First-principles data

AuCuNiSn (Ama2, #40); r²SCAN; lattice constant a 4.435 Å; lattice constant b 9.343 Å; lattice constant c 5.813 Å; density 12.07 g/cm³; mean distance to the nearest neighbour 2.641 Å